With GGA-PBEsol, we obtain for Hf3TiNb2CoSb2 (space group Amm2) a longitudinal wave velocity of the polycrystalline aggregate of 4.838 km/s, an isotropic aggregate V<sub>S</sub> of 2.631 km/s and a Debye characteristic temperature from elastic data of 329.4 K.
With MACE-MPA-0 (machine-learned potential), we obtain for A15 Mo3Pt (space group Pm-3n) a longitudinal wave velocity of the polycrystalline aggregate of 5.637 km/s, an isotropic aggregate V<sub>S</sub> of 2.424 km/s and a Debye characteristic temperature from elastic data of 325.4 K.
With r²SCAN, we obtain for Fe<sub>2</sub>Co<sub>3</sub>PtNi<sub>2</sub> (space group #65) a longitudinal wave velocity of the polycrystalline aggregate of 5.454 km/s, an isotropic aggregate V<sub>S</sub> of 2.818 km/s and a Debye characteristic temperature from elastic data of 414.1 K.
With HSEsol, we obtain for Ti6TlSnC2 (space group Fm-3m) a longitudinal wave velocity of the polycrystalline aggregate of 6.215 km/s, an isotropic aggregate V<sub>S</sub> of 3.253 km/s and a Debye characteristic temperature from elastic data of 443.2 K.
Calculations on Cs<sub>3</sub>Al<sub>2</sub>GaBi<sub>3</sub>H<sub>3</sub> (space group #146) with GGA-PBEsol yield a longitudinal wave velocity of the polycrystalline aggregate of 2.799 km/s, an isotropic aggregate V<sub>S</sub> of 1.611 km/s and a Debye characteristic temperature from elastic data of 172.9 K.
Calculations on LaCo<sub>2</sub>GeN (space group #63) with GGA-PBEsol yield a longitudinal wave velocity of the polycrystalline aggregate of 5.577 km/s, an isotropic aggregate V<sub>S</sub> of 2.953 km/s and a Debye characteristic temperature from elastic data of 406.8 K.
With GGA-PBEsol, we obtain for ordered ZnSi<sub>0.5</sub>Ge<sub>0.5</sub>P<sub>1.5</sub>Sb<sub>0.5</sub> (space group #1) a longitudinal wave velocity of the polycrystalline aggregate of 5.580 km/s, an isotropic aggregate V<sub>S</sub> of 3.208 km/s and a Debye characteristic temperature from elastic data of 384.3 K.
Calculations on inverse perovskite Ba<sub>3</sub>PbO with vdW-DF yield a longitudinal wave velocity of the polycrystalline aggregate of 3.381 km/s, an isotropic aggregate V<sub>S</sub> of 2.025 km/s and a Debye characteristic temperature from elastic data of 203.6 K.